DFT results

Formula  Symmetry  Method  Result
RhPd₂Au  R3̄m  DFT (r2SCAN)  Rh atomic magnetic moment μ(Rh) 1.29 μB; Pd atomic magnetic moment μ(Pd) 0.38 μB
Hf₃CBi  Cmcm  DFT (r2SCAN)  real part of the dielectric function at 633 nm 2.2; dielectric loss factor ε″ at 633 nm wavelength 17
Mn₄AlGe  Pmc2₁  DFT (r2SCAN)  Ge NQCC (absolute value) 12.7 MHz; position of the highest-frequency peak in the germanium NQR spectrum 2.10 MHz
Li2TlPSe4  I-42m  r2SCAN+SOC  valence-band spin splitting 36 meV; VB spin-splitting coefficient α 0.11 eV Å; energy separation of the spin-split conduction bands 2 meV; linear spin-splitting coefficient of the conduction band 0.10 eV Å